DFT results

1. tetragonal Cu$_2$CdGeSe$_4$: r2SCAN unit-cell parameter a 5.777 Å, c-axis length 11.07 Å; vs expt.: a = 5.749, c = 11.056 Å (stannite, 300 K)
2. rhombohedral Pb$_3$Sn$_2$Se$_2$Te$_3$ in R3m: HSEsol calculated lowest direct bandgap 0.548 eV
3. tetragonal SrGeN$_2$ in I$\bar{4}$2d: PET-OMat-S (machine-learned potential) second-order elastic constant C$_{44}$ 64.89 GPa, ν$_{VRH}$ 0.295, aggregate compressional wave velocity V$_P$ 5.626 km s⁻¹, v$_t$ (polycrystal) 3.033 km s⁻¹, θ$_D$ from elastic constants 410.7 K
4. tetragonal Zr$_2$MoAu in P4/mmm: r2SCAN+SOC near-Fermi-level density of states (DOS, window half-width ≈ 0.4 eV) 0.749 states/eV per atom
5. orthorhombic Sc$_2$MnRh$_3$ in Cmmm: HSEsol magnetic moment 0.77 μB per atom
6. tetragonal VNb$_2$TaC$_4$ in P4/mmm: HSE03 (remark: doubtful: the cells may differ in a second way, such as a distortion that only some of them made, so their differences needn't come from the stated change) near-Fermi-level density of states (DOS, window half-width ≈ 0.4 eV) 0.388 states/eV per atom
7. tetragonal Rb$_2$GeCl$_4$Br$_2$ in I4/mmm, neutral germanium monovacancy, 36-atom host supercell: r2SCAN+D3(BJ)-ATM total spin magnetic moment of the cell 4 μ_B, maximum atom-resolved spin moment 0.747 μ_B
8. orthorhombic Zr$_3$Ti$_2$C$_4$N in Imm2: SCAN+rVV10 near-Fermi-level density of states (DOS, window half-width ≈ 0.4 eV) 0.178 states/eV per atom